First-principles data

At the HSE level, a (111) slab of Mg3Ga (about 12 Å thick, with yttrium in place of the outermost gallium) shows a calculated energy gap of 0.0 eV. According to HSE, a (100) film of ZrIrSi (about 13 Å thick) has a calculated energy gap of 0.0 eV. According to HSE12s, Rb2KAs(0001) surface in P63/mmc, hexagonal (10.7 Å thick film) has a calculated energy gap of 0.5 eV. According to vdW-DF3-opt2, Zr2Ti2Zn2GaSi in C222, orthorhombic has a calculated energy gap of 0.0 eV. At the HSE level, BaPdAg2(11-20) surface in R-3m, rhombohedral (9.3 Å thick film) shows a calculated energy gap of 0.0 eV. According to HSE, DyCuSb2 in P4/nmm, tetragonal has a calculated energy gap of 0.0 eV. According to DFT-LDA, Ge4Sn2SeTe5 in Cm, monoclinic (remark: doubtful: the cells may differ in a second way, such as a distortion that only some of them made, so their differences needn't come from the stated change) has a calculated energy gap of 0.4 eV. According to HSE, Nb2VMo in Fm-3m, cubic has a calculated energy gap of 0.0 eV. At the rVV10 level, a sheet of CdSbI in P21/m (2 layers) (remark: doubtful: the gap is so narrow that the bands may be crossed or inverted) shows a calculated energy gap of 0.1 eV. According to HSE, MnFe4PtNi4 in P4mm, tetragonal has a calculated energy gap of 0.0 eV. At the HSE level, SrCaPdGa(010) surface in Amm2, orthorhombic (10.9 Å thick film) shows a calculated energy gap of 0.0 eV. According to r2SCAN+D4+SOC, LiAg3Cl4 in I-42m, tetragonal has a calculated energy gap of 2.3 eV. At the GGA-PBEsol level, Ni6Co5Al in Immm, orthorhombic shows a calculated energy gap of 0.0 eV. At the HSEsol level, Al2Mo3W2 in R-3m, rhombohedral shows a calculated energy gap of 0.0 eV. At the HISS level, ordered Ir4CuAl2.5Ga0.5 in Amm2, orthorhombic shows a calculated energy gap of 0.0 eV. According to GGA-PBEsol, TaW3Mo in Fmm2, orthorhombic has a calculated energy gap of 0.0 eV. At the HSE level, LiCu4Zn4 in I4/mmm shows a calculated energy gap of 0.0 eV. At the HSE level, the (110) surface of Ba3Zn4Ge2 in C2/m (8.2 Å film) shows a calculated energy gap of 0.0 eV. According to BEEF-vdW, ordered K0.5Na0.5RuO3(001) surface in C2/c, monoclinic (13.7 Å thick film) (remark: not the ground state) has a calculated energy gap of 0.3 eV. According to GGA-PBEsol, Sc7Ge2Te2(010) surface in Imm2, orthorhombic (13.7 Å thick film) has a calculated energy gap of 0.0 eV. At the DFT-LDA level, a 2D form of Cu2SnCl6 in R3, rhombohedral (number of layers: 2) shows a calculated energy gap of 0.7 eV. According to r²SCAN, the (10-10) surface of V3Cr3Ge2 in R32 (7.5 Å film) has a calculated energy gap of 0.0 eV. At the HSEsol level, SnPtO4(100) surface in Cmmm, orthorhombic (16.3 Å thick film) shows a calculated energy gap of 1.1 eV. According to HSE, GdP in Fm-3m has a calculated energy gap of 0.0 eV.